atomic O adsorbed on Co/Si-terminated CoSi(100) precovered with 3.4 CO per nm², 1.17 nm² cell by RPBE//rev-vdW-DF2 (remark: the same calculation in rev-vdW-DF2 missed its lab check on clean surfaces) → formation energy relative to H₂O(g) and H₂(g) -0.18 eV, change in E_ads with respect to the pristine surface (positive = less strongly bound) -0.14 eV
Cu [Fm3̄m], Si_Cu–Ti_Cu defect pair, 108-site supercell, 3.57 Å apart, on lattice sites 3.57 Å apart, sharing 4 host neighbours by PBEsol on rescaled r²SCAN geometries (remark: the same calculation in r2SCAN missed its lab check on indium's pairs in Cu and Ag) → binding energy (positive for attraction) -0.026 eV
amorphous Si₃N₄ surface terminated with 4.3 NH₂ and 4.3 NH groups per nm², band of the antisymmetric Hf-Cl stretch of Cl bonded to Hf (mixed with the Hf-N stretch of NH2 bonded to Hf and Si; one mode per cell) at the reacting site after the step N-H* + HfCl4 → N-HfCl3* + HCl, 1.2 nm² cell by r²SCAN+rVV10 (remark: one small patch, and a learned potential made the glass; the product may have lower forms; less sure, as it couples to atoms that were held) → share of the assigned vibration in the band 54 %
amorphous HfO₂ bearing 6.7 fluorine atoms per square nanometer, F atom (bonded to Hf of the surface) of reacted HF (split into F (on Hf) and H (on O)), coverage 0.84 per nm² by PBEsol ΔSCF on r²SCAN+rVV10 geometries (remark: its lab check passed, but had no case like this; one small patch, and a learned potential made the glass; the surface is metastable, as it has a lower form; other products may be lower) → F 1s core ionization energy (relative to the vacuum level of the surface with no adsorbate, calibrated using one experimental peak) 689.43 eV